Computed values

Formula; Space group; Case; experiment; Method; Remark; Result
CuMnO2; C2/m; -; -; r2SCAN+U, with HSE06's ε∞; -; "highest zone-centre vibrational frequency including the LO shift 747 cm⁻¹; static birefringence 0.935"
Ag2BeGeO4; I-4, no. 82; -; -; HSE06; -; formation energy from the elements -1.37 eV/atom
Ag2WSe4; I-42m, no. 121; -; -; a photodiode's simulation (drift-diffusion, with HSE06's gap and carriers and r2SCAN+rVV10's spectrum); for evenly absorbed light, since the calculation absorbs none; "photodetector bandwidth 13.56 GHz; saturation current density J_sat 4302.8 A/cm²"
Tl2MgSnTe4; I-42m; -; -; r2SCAN's bands fitted to HSE06's (with spin-orbit coupling); -; E_CBM − E_VBM of the bands used (HSE06+SOC) 0.79 eV
ScAlCO; P63mc, no. 186; -; -; optB86b-vdW; -; net magnetization 0.00 Bohr magnetons per atom
Zn2OSe; I-42d; (102) surface; -; r²SCAN; -; surface energy γ 0.54 J m-2
CuZn2AlSe4; I-4, no. 82; -; -; r²SCAN; -; calculated band gap 1.44 eV
In2Se2S; I41md, no. 109; -; -; r²SCAN; -; formation energy from the elements -0.66 eV/atom
CuCdAlTe3; Cc, no. 9; temperature: 300, mass of: Al, mass: 88.0; -; Boltzmann equation in the hybrid HSE06, with Al's mass set to 88; -; "orientationally averaged κ_ph at T = 300 K from the BTE with HSE06 force constants and an artificial mass for one element 4.36 W/m-K; lattice thermal conductivity along the most conductive direction at 300 K from the Boltzmann transport equation (HSE06, atomic mass of one element changed) 4.77 W/m-K; phonon thermal conductivity κ_ph in the lowest-κ direction at 300 K, from the Boltzmann equation with the HSE06 hybrid functional and a modified mass for one element 4.01 W/m-K; ratio of maximum to minimum directional lattice thermal conductivity at 300 K from the Boltzmann transport equation with HSE06 and a modified atomic mass for one element 1.19; average isotopically pure lattice thermal conductivity at 300 K (BTE, HSE06, atomic mass of one element changed) 4.40 W/m-K; mean relative phonon linewidth at 300 K (BTE, HSE06, one element's mass changed) 1.70 %"
InAlSeS2; Cmc21, no. 36; -; -; DD-RSH-CAM with spin-orbit coupling; -; offset of the lowest direct gap above the band gap calculated with DD-RSH-CAM 0.12 eV
CuV2O6(101); P-1, no. 2; -; -; r2SCAN+U; -; ionization potential 7.40 eV
Hf6Sn2O(101); P4/mnc, no. 128; -; -; r²SCAN; -; vacuum work function 4.11 eV
Y6MoO12; R-3, no. 148; -; -; r2SCAN, harmonic; -; "r²SCAN maximum phonon frequency ω_max 763 cm⁻¹; lowest r2SCAN vibrational frequency among modes that double the unit cell (negative for an imaginary mode) 70 cm⁻¹; r2SCAN ratio of the top to the bottom of the first phonon gap (1 if gapless) 1.09; volumetric heat capacity at 298 K in the harmonic approximation (r2SCAN) 2.427 MJ/(m³·K)"
Ba7As3; P63mc, no. 186; -; -; r²SCAN; -; "calculated density 4.53 g/cm3; energy relative to competing phases 13 meV per atom; atomisation energy per atom 3.29 eV/atom; N(E_F) 0.16 per eV per atom"
MgHgTe2(11-20); R3m, no. 160; -; -; r2SCAN+rVV10; -; ionization potential 5.51 eV
ZrAsTe; Immm, no. 71; -; -; r2SCAN+D4; -; formation energy from the elements -1.03 eV/atom
MgTa2O6; P42/mnm, no. 136; -; -; r²SCAN; -; "shear modulus G 102 GPa; elastic modulus 260 GPa"
MnFe2Cl8; C2/m, no. 12; -; -; r2SCAN+U+rVV10; -; formation energy from the elements -1.16 eV/atom
Hg2Cd3SeS4; I-4m2, no. 119; -; -; a photodiode's simulation (drift-diffusion, with HSE06's gap and carriers and r2SCAN+rVV10's spectrum); -; "photodetector bandwidth 12.57 GHz; bandwidth-efficiency product 11.32 GHz; saturation current density J_sat 3118.5 A/cm²; QE at 940 nm 90 %"
CsPrMnTe3; Cmcm, no. 63; -; -; r2SCAN+rVV10; -; volume per atom 38.0 Å³/atom
Zr4AgIn3; I4/mmm, no. 139; -; -; r2SCAN, from the optical spectrum; -; plasma frequency of the Drude term 3.96 eV
CaCu5-type GdFe5; P6/mmm, no. 191; -; -; r²SCAN; -; "calculated density 7.98 g/cm3; energy relative to competing phases 9 meV per atom; atomisation energy per atom 4.55 eV/atom; N(E_F) 0.72 per eV per atom"
SrAuO2; C2/m, no. 12; -; -; r²SCAN; -; bulk modulus 92 GPa
orthorhombic CaZrO3; Pnma; -; -; r²SCAN; -; "lattice contribution to the thermal conductivity at 300 K, maximized over direction (Boltzmann equation, r2SCAN functional) 4.65 W/m-K; increase in κ_L from natural abundance to isotopically pure at 300 K in r2SCAN 0.89 %"
Cu2BeSiS4; I-42m, no. 121; temperature: 600, carriers: electrons, doping: 19; -; r²SCAN; -; P-wave modulus (AMSET input) 155 GPa
TmTaSi; P4/nmm, no. 129; -; -; r²SCAN; 4f levels left out; calculated band gap 0.00 eV
SrTa4O11; P6322, no. 182; -; -; r²SCAN; -; net magnetization 0.00 Bohr magnetons per atom
wurtzite ZnO; P63mc, no. 186; -; static permittivity = 8.75; HSEsol; -; ε_s 8.1
Ba3Se2S; P-3m1; -; -; r2SCAN+rVV10; -; net magnetization 0.00 Bohr magnetons per atom
Ba2GeAs2; P21/c, no. 14; -; -; r2SCAN+rVV10; -; lattice contribution to the thermal conductivity at 300 K, maximized over direction (Boltzmann equation, r2SCAN functional) 1.87 W/m-K
SmMg2H7; P41212; -; -; HSE06+D3; 4f levels left out; calculated band gap 3.30 eV
LaCrSe3; Pnma, no. 62; -; -; HSE06; -; calculated band gap 0.60 eV